Computed values

Task: estimate the RPBE//rev-vdW-DF2 result for the reaction SiCl2I* → SiCl2* + I* on Si-terminated C54-TiSi2(111).
Answer: E_a from the adsorbed reactant 0.04 eV

Task: estimate the harmonic transition-state theory on RPBE//rev-vdW-DF2 result for bond cleavage in Ta(NH3)I3* yielding Ta(NH2)I3* + H* on ε-TaN(10-11) terminated by N atoms (remark: further bonds break past the saddle).
Answer: log10 of the forward rate constant in s⁻¹ at 200 °C 6.9, log10 of the forward rate constant in s⁻¹ at 300 °C 7.9, log10 of the forward rate constant in s⁻¹ at 400 °C 8.6 and log10 of the site-normalized backward rate constant in s⁻¹ at unit coverages, 300 °C -1.8

Task: estimate the PBE0-D3(BJ)//ωB97X-D3(BJ) result for the gas-phase dissociative ionization e⁻ + Ru(allyl)I(CO) → RuI(CO) + allyl⁺ + 2 e⁻ (remark: not checked against measurements; a ground state's spin is unsure).
Answer: 0 K thermochemical limit for the reaction 11.40 eV

Q: What does PBEsol give for Be on the Al site in α-Al2O3 (R-3c) (net charge +3, off-centre Be in the optimised geometry)?
A: The on-site force constant of Be along the softest direction is 12.1 eV/Å², the middle eigenvalue of the on-site force-constant matrix of Be is 15.2 eV/Å² and the on-site spring constant k_max of beryllium in the direction of greatest stiffness is 25.6 eV/Å².

Task: estimate the ωB97M-V//ωB97X-D3(BJ) result for the gas-phase dissociation GeCl2(py)⁻ → GeCl2⁻ + pyridine (py: pyridine) (remark: not checked against measurements).
Answer: energy of dissociation at 0 K 0.61 eV

Task: estimate the transition-state theory on RPBE//r2SCAN+rVV10 result for the reaction AsH3(g) + H* → AsH2* + H2(g) (exchange with a surface group; the two bonds swap partners) at a surface Si atom on hydrogen-passivated silicon (001) surface with 2×1 periodicity (2.36 nm² simulation cell) (remark: not checked against measurements).
Answer: log10 of the gas-surface reaction rate in s⁻¹ per free site at a reactant gas pressure of 1 Torr and 400 °C -13.5, log10 of the gas-surface reaction rate in s⁻¹ per free site at a reactant gas pressure of 1 Torr and 600 °C -9.6, log10 of the gas-surface reaction rate in s⁻¹ per free site at a reactant gas pressure of 1 Torr and 800 °C -7.2 and log10 of the gas-surface reaction rate in s⁻¹ per free site at a reactant gas pressure of 1 Torr and 1000 °C -5.5

Task: estimate the LAK ΔSCF on r2SCAN geometries result for an O atom (neighbours Ga at 1.86 Å (which has 4 O), Zn at 2.02 Å (4 O), Zn at 2.08 Å (4 O), Zn at 2.17 Å (4 O); 2.56 Å from the defect) at an O vacancy (charge +2; the missing O was bonded to 1 In and 2 Ga; nearest metals Ga at 2.4 Å, Zn at 2.7 Å, Ga at 2.7 Å, In at 2.8 Å and Zn at 2.8 Å) in amorphous InGaZnO4 (cooled at 3 K/ps) (remark: not checked against measurements; a learned potential made the glass; without the cell's charged background, about 0.2 eV higher per unit of positive charge).
Answer: XPS chemical shift ΔE_b of the O 1s level relative to its mean in the defect-free film 0.53 eV

Q: What does DD-PBE0 on HSE06 geometries give for F at an interstitial site in alpha-quartz O2Si (charge 0, spin 1/2, about C1 symmetry, nucleus: Si with 4 O at 1.59 to 1.62 Å, 3.63 Å from the atom with the most spin) (remark: the isotropic part lacks core polarization)?
A: The Si-29 contact hyperfine constant is -6.38 MHz and the axial component b of the ²⁹Si hyperfine tensor (A∥ = a + 2b) is -1.26 MHz.

Task: estimate the r2SCAN ΔSCF on r2SCAN+rVV10 geometries result for a surface Co atom (bonded to 7 Si, and to Al of the adsorbate; 0.6 Å below the adsorbate-free surface's top heavy atom; one of 2 alike) beside reacted AlHMe2 (split into CH3Al (on Co and Si), H (on Co and Si) and CH3 (on Si)) on (111)-oriented CoSi2 with a bare surface ending in the atomic planes Si, Co, Si (surface concentration Γ = 0.91 nm⁻²) (remark: its lab check passed, but had no case like this; other products may be lower).
Answer: cobalt 2p3/2 core-electron binding energy shift (ΔCEBE) from the same level in the substrate -0.27 eV, Co 2p3/2 CLS in the initial-state approximation, relative to the substrate peak -0.15 eV and core-hole screening contribution to the Co 2p3/2 BE shift relative to the substrate signal -0.12 eV

Q: What does HISS give for an interstitial O2 molecule in 3:1:1 amorphous In-Ga-Zn oxide (ratio In:Ga:Zn) (mean across sites adjacent to voids) (remark: a learned potential made the glass; not checked against measurements, and a related check on crystals missed)?
A: The (0/2-) thermodynamic transition level below the conduction band edge is 0.62 eV, the (0/-) thermodynamic transition level below the conduction band edge is 0.79 eV and the (-/2-) thermodynamic transition level below the conduction band edge is 0.46 eV.

Task: estimate the HSE06 result for the tetragonal P42/nmc phase of Hf0.5Zr0.5O2 with 3.12% of the O sublattice left vacant without charge compensation (σ = 0, single SQS configuration, Hf16Zr16O62) (remark: the same calculation in r2SCAN+rVV10 missed its lab check).
Answer: average clamped static dielectric constant 61.3, lowest eigenvalue of the clamped static dielectric tensor 18.1, intermediate principal static κ at fixed strain 81.6 and maximum principal value of the clamped static dielectric tensor (constant strain) 84.2

Task: estimate the binary-encounter-Bethe (BEB) theory on Hartree-Fock orbitals with an ωB97M-V threshold result for gaseous InCl3(AsH3) (name: (arsine)trichloroindium) (remark: not checked against measurements).
Answer: total electron-impact ionization cross section at 100 eV 16.6 Å², total electron-impact ionization cross section at 200 eV 13.0 Å², total electron-impact ionization cross section at 500 eV 7.62 Å² and total electron-impact ionization cross section at 1000 eV 4.63 Å²